Simulation summary

Compound, Case, Method, Remark, Segregation energy from a substitutional site in bulk Cu (negative if bound) [eV]
Pd at the fcc Cu Σ19(331)[1-10] symmetric tilt grain boundary, "substituting for Cu 2.3 Å from the boundary plane, one solute atom per 1.11 nm²", r2SCAN, this method missed its lab check, -0.19